First-principles data

DFT-HSE06 gives a Si–vacancy defect pair (SiGe–VGe) in rutile germania (charge -2, spin 1, about C1 symmetry, nucleus: O with 2 Ge at 1.77 to 1.78 Å, 2.91 Å from the atom with the most spin) (remark: the sign means little, as η is near 1) an oxygen-17 quadrupole coupling constant (QCC) of -6.86 MHz and a η_EFG of 0.95. r2SCAN on HSE06 geometries predicts that a Na–Ti defect pair (NaMg–TiMg) in magnesium oxide (charge -1, spin 1, about C2v symmetry, nucleus: O with 5 Mg at 2.03 to 2.10 Å and 1 Ti at 2.20 Å, 2.2 Å from the atom with the most spin, mean of 2 alike) has an oxygen-17 quadrupole coupling constant (QCC) of -0.22 MHz and an atomic spin population (Voronoi partitioning) of 0.060 electrons. r2SCAN on HSE06 geometries gives Ir on Zr's site in monoclinic ZrO2 in P21/c (charge +3, spin 2, about C1 symmetry, nucleus: O with 1 Ir at 1.88 Å and 2 Zr at 2.26 to 2.48 Å, 1.88 Å from the atom with the most spin) an oxygen-17 quadrupole coupling constant (QCC) of -4.57 MHz and an atomic spin population (Voronoi partitioning) of 0.399 electrons. r2SCAN on HSE06 geometries gives C on O's site next to Ga on Al's site in α-Al2O3 in R-3c (charge 0, spin 1, about C1 symmetry, nucleus: O with 4 Al at 1.85 to 2.05 Å, 2.59 Å from the atom with the most spin) an oxygen-17 quadrupole coupling constant (QCC) of 2.21 MHz and an atomic spin population (Voronoi partitioning) of 0.053 electrons. r2SCAN on HSE06 geometries predicts that a N–N defect pair (NO–NO) in hexagonal lanthana in P-3m1, trigonal (charge +3, spin 1/2, on the O site with 4 La at a mean 2.39 Å and the O site with 4 La at a mean 2.39 Å, about Ci symmetry, nucleus: O with 6 La at 2.55 to 2.92 Å, 3.29 Å from the atom with the most spin, mean of 4 alike) has an oxygen-17 quadrupole coupling constant (QCC) of -0.89 MHz and an atomic spin population (Voronoi partitioning) of 0.011 electrons. r2SCAN on HSE06 geometries predicts that Ag on Zn's site next to N on O's site in wurtzite ZnO in P63mc (charge +3, spin 1/2, about Cs symmetry, nucleus: O with 1 N at 1.23 Å, 1.23 Å from the atom with the most spin) has an oxygen-17 quadrupole coupling constant (QCC) of -6.64 MHz and an atomic spin population (Voronoi partitioning) of 0.304 electrons. DD-PBE0 on HSE06 geometries predicts that a N–Sc defect pair (NO–ScHf) in monoclinic hafnia in P21/c, monoclinic (charge -1, spin 1/2, on the O site with 4 Hf at a mean 2.20 Å, about C1 symmetry, nucleus: O with 2 Hf at 2.04 to 2.10 Å and 1 Sc at 2.07 Å, 2.63 Å from the atom with the most spin, mean of 2 alike) (remark: this charge is never the stable one; the sign means little, as η is near 1) has an oxygen-17 quadrupole coupling constant (QCC) of -0.93 MHz. r2SCAN on HSE06 geometries predicts that a Cl–Zn defect pair (ClO–ZnGa) in β-gallium(III) oxide in C2/m, monoclinic (charge +1, spin 1/2, on the Ga site with 4 O at a mean 1.84 Å and the O site with 3 Ga at a mean 1.91 Å, about C1 symmetry, nucleus: O with 2 Ga at 1.90 to 2.01 Å and 1 Zn at 1.93 Å, with the most spin) has an oxygen-17 quadrupole coupling constant (QCC) of -6.35 MHz and an atomic spin population (Voronoi partitioning) of 0.560 electrons. r2SCAN on HSE06 geometries gives F on O's site next to Si on Hf's site in HfSiO4 in I41/amd (charge 0, spin 1/2, about C1 symmetry, nucleus: O with 2 Si at 1.67 to 1.75 Å and 1 Hf at 2.25 Å, 1.75 Å from the atom with the most spin) an oxygen-17 quadrupole coupling constant (QCC) of 4.28 MHz and an atomic spin population (Voronoi partitioning) of 0.031 electrons. r2SCAN on HSE06 geometries gives a Co dopant on a Ti site (CoTi) in anatase titanium dioxide (charge -1, spin 2, about Cs symmetry, nucleus: O with 2 Ti at 1.86 to 1.94 Å and 1 Co at 1.99 Å, 1.99 Å from the atom with the most spin, mean of 2 alike) an oxygen-17 quadrupole coupling constant (QCC) of -1.68 MHz and an atomic spin population (Voronoi partitioning) of 0.092 electrons. r2SCAN on HSE06 geometries predicts that a Zn dopant on a Sn site (ZnSn) in cassiterite (tin dioxide) (charge +2, spin 2, about C2v symmetry, nucleus: O with 1 Zn at 2.08 Å and 2 Sn at 2.19 Å, 2.9 Å from the atom with the most spin, mean of 2 alike) (remark: a lower, rearranged state exists) has an oxygen-17 quadrupole coupling constant (QCC) of -9.16 MHz and an atomic spin population (Voronoi partitioning) of 0.704 electrons. r2SCAN on HSE06 geometries gives an Al–Na defect pair (Al_{Si}–Na_{i}) in alpha-quartz silica (charge +1, spin 1/2, about C1 symmetry, nucleus: O with 1 Si at 1.68 Å and 1 Al at 1.81 Å, with the most spin) (remark: HSE06, which gave the structure, may spread the hole too far) an oxygen-17 quadrupole coupling constant (QCC) of -7.71 MHz and an atomic spin population (Voronoi partitioning) of 0.533 electrons.